## F on O's site in amorphous InGaZnO4 of low density (5.24 g/cm³), at an O site originally bonded to Ga at 1.83 Å, Zn at 1.98 Å, In at 2.05 Å
HISS results
remark: a learned potential made the glass; not checked against measurements; one site in one model
Fermi level, counted upwards from the conduction band minimum, at which the ion takes two electrons and parts into a neutral O vacancy and a distant ion (charge +1): -0.08 eV

## O-site F dopant in amorphous InGaZnO (In/Ga/Zn = 3/1/1), O site with d(O–Zn) = 1.91 Å and d(O–In) = 2.02, 2.03 Å in the defect-free cell
DFT-r2SCAN results
remark: a learned potential made the glass; not checked against measurements; one site in one model
Fermi level, counted upwards from the conduction band minimum, at which the ion takes two electrons and parts into a neutral O vacancy and a distant ion (charge +1): 0.55 eV

## F on O's site in amorphous In-Ga-Zn oxide (In:Ga:Zn = 3:1:2), at an O site originally bonded to Ga at 1.90 Å, In at 2.04 Å, In at 2.20 Å
DFT-HSE06 results
remark: a learned potential made the glass; not checked against measurements; one site in one model
Fermi level, counted upwards from the conduction band minimum, at which the ion takes two electrons and parts into a neutral O vacancy and a distant ion (charge +1): 0.64 eV

## F on O's site in amorphous In-Ga-Zn oxide (In:Ga:Zn = 1:2:1), at an O site originally bonded to Ga at 1.84 Å, Ga at 1.87 Å, Zn at 2.33 Å
HISS results
remark: a learned potential made the glass; not checked against measurements; one site in one model
Fermi level, counted upwards from the conduction band minimum, at which the ion takes two electrons and parts into a neutral O vacancy and a distant ion (charge +1): 0.27 eV

## fluorine-on-oxygen substitutional defect in In<sub>2</sub>O<sub>3</sub> (amorphous), on a fourfold-coordinated O site with In neighbors at 2.15, 2.17, 2.20 and 2.33 Å in the defect-free host
HISS results
remark: a learned potential made the glass; not checked against measurements; one site in one model
Fermi level, counted upwards from the conduction band minimum, at which the ion takes two electrons and parts into a neutral O vacancy and a distant ion (charge +1): 0.47 eV

## F on O's site in amorphous In-Ga-Zn oxide (In:Ga:Zn = 2:1:1), at an O site originally bonded to Ga at 1.87 Å, In at 2.05 Å, In at 2.14 Å
DFT-HSE06 results
remark: a learned potential made the glass; not checked against measurements; one site in one model
Fermi level, counted upwards from the conduction band minimum, at which the ion takes two electrons and parts into a neutral O vacancy and a distant ion (charge +1): 0.55 eV

## O-site F dopant in amorphous InGaZnO (In/Ga/Zn = 1/1/2), originally four-coordinate O site, 2.04 Å to In, 2.07 Å to Zn, 2.10 Å to Zn, 2.17 Å to In
HISS results
remark: a learned potential made the glass; not checked against measurements; one site in one model
Fermi level, counted upwards from the conduction band minimum, at which the ion takes two electrons and parts into a neutral O vacancy and a distant ion (charge +1): 0.08 eV

## Cl_O in amorphous In-Ga oxide (In:Ga = 1:1), at an O site with original Ga–O bonds of 1.98 and 2.04 Å and In–O bonds of 2.16 and 2.54 Å
HISS results
remark: a learned potential made the glass; not checked against measurements; one site in one model
Fermi level, counted upwards from the conduction band minimum, at which the ion takes two electrons and parts into a neutral O vacancy and a distant ion (charge +1): 1.07 eV

## O-site F dopant in amorphous InGaZnO (In/Ga/Zn = 1/3/2), O site with Ga–O = 1.84 Å, Zn–O = 1.88 Å and In–O = 2.22 Å before defect formation
DFT-HSE06 results
remark: a learned potential made the glass; not checked against measurements; one site in one model
Fermi level, counted upwards from the conduction band minimum, at which the ion takes two electrons and parts into a neutral O vacancy and a distant ion (charge +1): 0.26 eV

## O-site Cl dopant in amorphous InGaZnO (In/Ga/Zn = 3/2/1), O site with d(O–Ga) = 1.84 Å and d(O–In) = 2.08, 2.11 Å in the defect-free cell
DFT-HSE06 results
remark: a learned potential made the glass; not checked against measurements; one site in one model; a lower form exists; it settled at another place or with other bonds; includes a lasting rearrangement of the glass
Fermi level, counted upwards from the conduction band minimum, at which the ion takes two electrons and parts into a neutral O vacancy and a distant ion (charge +1): 0.89 eV

## F_O in amorphous In-Zn oxide (In:Zn = 1:2), O site originally coordinated by Zn (1.99 Å) and three In (2.17, 2.19 and 2.35 Å)
HISS results
remark: a learned potential made the glass; not checked against measurements; one site in one model
Fermi level, counted upwards from the conduction band minimum, at which the ion takes two electrons and parts into a neutral O vacancy and a distant ion (charge +1): 1.04 eV

## O-site F dopant in amorphous InGaZnO (In/Ga/Zn = 1/1/4), averaged over sites
DD-PBE0 results
remark: a learned potential made the glass; not checked against measurements; the sites that gave a value needn't be typical
Fermi level, counted upwards from the conduction band minimum, at which the ion takes two electrons and parts into a neutral O vacancy and a distant ion (charge +1): 0.17 eV

## F on O's site in amorphous In-Ga-Zn oxide (In:Ga:Zn = 4:2:3), at an O site originally bonded to Ga at 1.82 Å, Zn at 1.97 Å, Zn at 2.02 Å, In at 2.26 Å
DD-PBE0 results
remark: a learned potential made the glass; not checked against measurements; one site in one model
Fermi level, counted upwards from the conduction band minimum, at which the ion takes two electrons and parts into a neutral O vacancy and a distant ion (charge +1): 0.19 eV

## O-site Cl dopant in amorphous InGaZnO (In/Ga/Zn = 1/3/6), O site with Ga–O = 1.83 Å, Zn–O = 2.04 Å and In–O = 2.13 Å before defect formation
HSE06 (relaxed in HSE06) results
remark: a learned potential made the glass; not checked against measurements; one site in one model
Fermi level, counted upwards from the conduction band minimum, at which the ion takes two electrons and parts into a neutral O vacancy and a distant ion (charge +1): 0.56 eV

## Cl_O in amorphous In-Ga oxide (In:Ga = 1:5), on a threefold-coordinated O site with Ga neighbors at 1.87, 1.91 and 1.92 Å in the pristine host
DFT-r2SCAN results
remark: a learned potential made the glass; not checked against measurements; one site in one model; includes a lasting rearrangement of the glass
Fermi level, counted upwards from the conduction band minimum, at which the ion takes two electrons and parts into a neutral O vacancy and a distant ion (charge +1): 0.50 eV

## F_O in amorphous In-Zn oxide (In:Zn = 1:3), at an O site with original bond lengths of 1.95, 1.98 and 2.01 Å (Zn–O) and 2.22 Å (In–O)
DD-PBE0 results
remark: a learned potential made the glass; not checked against measurements; one site in one model
Fermi level, counted upwards from the conduction band minimum, at which the ion takes two electrons and parts into a neutral O vacancy and a distant ion (charge +1): 0.35 eV

## O-site F dopant in amorphous InGaZnO (In/Ga/Zn = 1/4/1), O site originally coordinated by two Ga at 1.82 and 1.83 Å and one Zn at 2.02 Å
HSE06 (relaxed in HSE06) results
remark: a learned potential made the glass; not checked against measurements; one site in one model; it settled at another place or with other bonds; includes a lasting rearrangement of the glass
Fermi level, counted upwards from the conduction band minimum, at which the ion takes two electrons and parts into a neutral O vacancy and a distant ion (charge +1): 0.22 eV

## F on O's site in amorphous Ga-Zn oxide (Ga:Zn = 5:1), at an O site originally bonded to Ga at 1.83 Å, Ga at 1.86 Å, Ga at 1.93 Å
DFT-HSE06 results
remark: a learned potential made the glass; not checked against measurements; one site in one model
Fermi level, counted upwards from the conduction band minimum, at which the ion takes two electrons and parts into a neutral O vacancy and a distant ion (charge +1): -0.08 eV

## Cl_O in amorphous In-Zn oxide (In:Zn = 5:1), O site with d(O–Zn) = 1.93 Å and d(O–In) = 2.10, 2.14 Å in the defect-free cell
HSE06 (relaxed in HSE06) results
remark: a learned potential made the glass; not checked against measurements; one site in one model; a lower form exists
Fermi level, counted upwards from the conduction band minimum, at which the ion takes two electrons and parts into a neutral O vacancy and a distant ion (charge +1): 0.82 eV